DFT results

Formula; System; Theory; Remark; Result
gas-phase ligand exchange Rh(acac)3 + BH3 → RhH(acac)2 + BH2OC(CH3)(CHC(CH3)(O)); acac: acetylacetonate; ωB97M-V//ωB97X-D3(BJ); not checked against measurements; "ΔH of reaction at 298 K -112.8 kJ/mol; reaction free energy ΔG at 100 °C and 1 bar -130.5 kJ/mol; reaction free energy ΔG at 200 °C and 1 bar -136.1 kJ/mol; reaction free energy ΔG at 300 °C and 1 bar -141.8 kJ/mol; reaction free energy ΔG at 400 °C and 1 bar -147.5 kJ/mol"
gas-phase reaction NCCHO → NCCO + H; -; ωB97M(2)//PBE0-D3(BJ); not checked against measurements; molar reaction enthalpy at 298 K 380.2 kJ/mol
gas-phase reaction Zn(NMe2)2 + HF → ZnF(NMe2) + HNMe2; -; r²SCAN-D4//PBE0-D3(BJ); not checked against measurements; enthalpy change of the reaction at 298 K -59.2 kJ/mol
ligand-exchange pathway from RuOF4 + AlH3 to RuH(O)F3 + AlH2F in the gas phase; -; PBE0-D3(BJ)//ωB97X-D3(BJ); "not checked against measurements; a species has a lower, rearranged form"; ΔH of reaction at 298 K -218.1 kJ/mol